| compound | system | functional | remark | thermodynamic threshold energy at 0 K [eV] |
|---|---|---|---|---|
| gas-phase ion-pair formation e⁻ + MoCp(CO)2 → MoCp(CO)⁻ + CO⁺ + e⁻ | - | B2GP-PLYP-D3(BJ)//ωB97X-D3(BJ) | not checked against measurements; a ground state's spin is unsure | 15.59 |
| gas-phase PF3⁺ formation via e⁻ + Mo(PF3)4 → Mo(PF3)3 + PF3⁺ + 2e⁻ | - | ωB97M-V//ωB97X-D3(BJ) | not checked against measurements | 12.84 |
| the gas-phase dissociative ionization e⁻ + HMe-amd → CH3NC(CH3)NH + CH3⁺ + 2 e⁻ | parent molecule: N,N'-dimethylacetamidine | r2SCAN-D4//ωB97X-D3(BJ) | - | 13.16 |
| reaction SnF2(NH2)2(g) + e⁻ → SnF2(NH2)⁺(g) + NH2(g) + 2e⁻ | - | PBE0-D3(BJ)//ωB97X-D3(BJ) | not checked against measurements; a structure keeps a stray imaginary mode | 11.76 |
| gas-phase electron-impact dissociative ionization e + AsOBr → AsBr⁺ + O + 2e | - | ωB97M-V//ωB97X-D3(BJ) | not checked against measurements | 13.74 |
| dipolar dissociation (DD) of an isolated ZnCl(NSi2H6) molecule by electron impact to give ZnCl⁻ and isomerized NSi2H6⁺ | - | CCSD(T)//ωB97X-D3(BJ) | not checked against measurements | 7.74 |
| gas-phase dissociative ionization e⁻ + SnMeCl3 → SnCl3 + CH3⁺ + 2 e⁻ | - | ωB97M-V//ωB97X-D3(BJ) | not checked against measurements | 12.65 |
| gas-phase ion-pair formation e⁻ + SnCpCl3 → SnCl3⁻ + Cp⁺ + e⁻ | - | B2GP-PLYP-D3(BJ)//ωB97X-D3(BJ) | not checked against measurements | 6.39 |